Calculated properties

Crystal & Space group & System & Method & Remark & Result \\
\hline
atomic Cl adsorbed on α-quartz SiO2(0001) with 9.7 F per nm² & - & coverage of 0.70 × 10¹⁴ cm⁻² & ωB97M-V//r2SCAN+rVV10 & not checked against measurements & adsorption energy (negative if bound) -0.10 eV; adsorption energy (against half a free Cl2 molecule) 1.15 eV \\
gaseous (1,5-cyclooctadiene)dimethylplatinum (PtMe2(cod)) & - & Pt atom (bonded to 6 C), isolated molecule & r2SCAN ΔSCF on r2SCAN+rVV10 geometries & its lab check passed, but lacked some of these elements; its calibration, in a metal, may not carry over; less sure for a transition metal in a compound & core-level Pt 4f7/2 binding energy (from the vacuum level, calibrated to one measured line) 78.23 eV \\
charge-compensated Gd/Ti co-doped polar orthorhombic HfO$_2$ (Pca2_1) with Gd on 12.5% and Ti on 6.25% of cation sites and vacancies on 3.12% of O sites & - & at zero stress, one Hf$_{26}$Gd$_4$Ti$_2$O$_{62}$ SQS realization, spatially uniform switching, roles of polar and spacer layers exchanged & PBEsol & not checked against measurements; the polar phase is strongly distorted & switching barrier 54.3 meV per formula unit; energy of the reversed state relative to the start, with the dopants left in place 51.2 meV per formula unit; spontaneous polarization (half the charge switched along c) 38.6 μC/cm² \\
amorphous Al$_2$O$_3$ film surface with an areal OH density of 7.2/nm² & - & bis(cyclopentadienyl)dihydridomolybdenum adsorbed on a full inhibitor layer of acetylacetone (enol) (bound by Hacac + OH* → C5H7O2* + H2O; 3.6 per nm²), less one molecule per cell,, surface cell area 1.11 nm², p = 10 Pa & transition-state theory on r2SCAN+rVV10 & not checked against measurements; one patch of a glass that a learned potential made; the slab has a lower form; with estimated vibrations & log10 of the equilibrium fractional coverage by the intact molecule, ignoring reactions (250 °C) -7.6 \\
Dy$_2$O$_3$ & Ia$\bar{3}$ & F dopant on an O site & HSE06 & this method missed its lab check on levels & zero phonon line (hole capture at charge 0) 5.00 eV; relaxation energy (hole capture at charge 0) 1.17 eV; mean phonon energy (hole capture at charge 0) 47 meV; lower bound on the Huang Rhys factor (hole capture at charge 0) 25.0; classical barrier to nonradiative capture (hole capture at charge 0) 3.13 eV; emission peak if radiative (hole capture at charge 0) 3.83 eV \\
gaseous Zn(OSiMe3)2⁻ & - & doublet, anion of: bis(trimethylsiloxo)zinc & ωB97X-D3(BJ) & - & zero-point energy 6.251 eV \\
low-density amorphous structure of InGaZnO$_4$ at 5.53 grams per cubic centimetre & - & Zn atom (bonded to 4 O at 1.86 to 2.06 Å), sample 6, generated by quenching, no defect introduced & LAK on r2SCAN geometries & such values missed their lab check; a learned potential made the glass & quadrupole coupling C_Q of ⁶⁷Zn -23.9 MHz \\
isolated neutral Na–Rh atom pair & - & lowest electronic state found, interaction energy divided by the bare nuclear Coulomb repulsion & scalar-relativistic r2SCAN & not checked against measurements & screening function (0.2 Å apart) 0.257; screening function (0.25 Å apart) 0.198; screening function (0.3 Å apart) 0.155; screening function (0.35 Å apart) 0.124; screening function (0.4 Å apart) 0.102; screening function (0.45 Å apart) 0.0838 \\
isolated neutral Cl–Ta atom pair & - & lowest electronic state found, unrestricted calculation & scalar-relativistic LDA & unlike r2SCAN's & net number of unpaired spins (1.8 Å apart) 2; net number of unpaired spins (2 Å apart) 2 \\
HfZrO4 & Pc & W on Hf's site next to a vacancy of Hf, an ordered alloy, in its lowest form at each charge & HSE06 & it may have changed its form; not checked against measurements & change in formation energy at +2% biaxial strain in the (001) plane (charge -2, Fermi level at the valence band top) -322 meV \\
the second intermediate in the aqueous cleavage of the Si-N bond of Si(OH)3-N(SiH3)2 (a cluster model of silicon nitride) by H2PO4⁻ & - & 3 further explicit waters, etchant at 1 mol/L, associative path; at this point: adduct & ωB97M-V/SMD//B3LYP-D4 & - & Si-N Wiberg bond order (bond to the leaving group) 0.33; intrinsic atomic orbital charge on the central Si 1.85 e; intrinsic atomic orbital charge on the leaving N -1.11 e \\
gaseous SbH & - & - & PBE0-D3(BJ) & - & Sb-H distance (centre to ligand) 1.716 Å; intrinsic atomic orbital charge on the central Sb 0.08 e; Bader charge on the central Sb 0.33 e \\
Ru$_{65}$C$_{35}$ in amorphous form & - & prepared by melt quenching, static atoms & PBEsol + Kubo-Greenwood & the same calculation in r2SCAN missed its lab check on glasses; some light atoms bonded to each other; not fully relaxed; a learned potential made the glass & residual resistivity 131 μΩ cm \\
gaseous Rh(NH2)(chd) & - & name: amido(1,3-cyclohexadiene)rhodium & ωB97X-D3(BJ) & - & zero-point energy 4.130 eV \\
otherwise H-passivated Si(110) surface & - & reaction SiH2Cl2(g) → SiHCl2* + H* (dissociative adsorption) at two top atoms that surface each other across a trough (bare Si and bare Si), slab model with a 1.25 nm² lateral cell & r2SCAN+rVV10 & - & Si-Si distance at the transition state (a bond that the reaction forms) 2.99 Å; H-Si distance at the transition state (a bond that the reaction forms) 2.25 Å; Si-H distance at the transition state (a bond that the reaction breaks) 1.54 Å; lower bound on the transition state's imaginary frequency 237 cm-1 \\
amorphous In-Ga-Zn oxide (In:Ga:Zn = 2:1:1) & - & O atom (bonded to 2 In, 1 Ga and 1 Zn at 1.90 to 2.28 Å), defect-free, quenched sample 3 & LAK on r2SCAN geometries & such values missed their lab check; a learned potential made the glass & quadrupole coupling C_Q of ¹⁷O 1.67 MHz \\
wet-etch step in which aqueous HF cleaves the Ge-Ge bond of the Ge(SiH$_3$)$_2$(OH)-GeH$_3$ cluster representing SiGe & - & 3 additional explicit water molecules, 1 M etchant, direct pathway without an adduct, not the lowest path found & ωB97M-V/C-PCM//B3LYP-D4 & this method missed its lab check; ωB97M-V's barriers for Ge and SiGe are far above those from measured etch rates & Gibbs energy barrier at 25 °C (largest rise from the reactants or any minimum reached first) 151.2 kJ/mol \\
HfO$_2$/SiO$_2$ on Si$_{0.5}$Ge$_{0.5}$(001) pseudomorphically strained to Si & - & Si atom (bonded to 4 O at 1.60 to 1.64 Å; 3.0 Å into the amorphous SiO2 from the Si0.5Ge0.5/SiO2 interface at the channel's upper face) in a stack & HSE06 & one small model of the interface; the alloy is an ordered stand-in & intrinsic-atomic-orbital (IAO) charge of Si (ground state) 1.82 e \\
POF$_3$/Co(0001) & - & - & rev-vdW-DF2 & this method missed its lab check on binding energies; some starts fell apart, so it may be short-lived & harmonic free energy of adsorption at 10 Pa (200 °C) 0.82 eV; harmonic free energy of adsorption at 10 Pa (300 °C) 1.04 eV; harmonic free energy of adsorption at 10 Pa (400 °C) 1.26 eV \\
gas-phase dissociation Si(allyl)F3 → Si(allyl)F2 + F & - & - & B2GP-PLYP-D3(BJ)//ωB97X-D3(BJ) & not checked against measurements & bond dissociation energy at 0 K 6.79 eV \\
the gas-phase dissociation tBuF → CH3CFCH3 + CH3 & - & parent molecule: tert-butyl fluoride & CCSD(T)//ωB97X-D3(BJ) & not checked against measurements & bond dissociation energy at 0 K 3.85 eV \\
gaseous GeHF3 & - & name: trifluorogermane & ωB97X-D3(BJ) & - & zero-point energy 0.419 eV; lowest harmonic wavenumber 229 cm-1; highest harmonic wavenumber 2302 cm-1 \\
amorphous In-Zn mixed oxide with a molar In-to-Zn ratio of 2:1 & - & In atom (bonded to 6 O; 3.24 Å from the defect) at an O vacancy holding one H (charge +1; as H on metal; the missing O was bonded to 3 In; nearest metals In at 2.0 Å, In at 2.1 Å, In at 2.8 Å, In at 3.3 Å and In at 3.7 Å) & HSE06 on r2SCAN geometries & such values missed their lab check, which had only other elements; a learned potential made the glass & quadrupole coupling C_Q of ¹¹⁵In -184 MHz \\
a free-standing (001) film of 6 cation layers cut from antipolar orthorhombic (Pbca) HfO2 & - & indexed on a 10.0 × 5.2 × 5.0 Å cell, at +3% biaxial strain, bare & r2SCAN+rVV10 & the same calculation in HSE06 missed its lab check; the k-mesh can miss a band edge & ionisation energy (from the bulk band edge, mean of both faces) 8.35 eV \\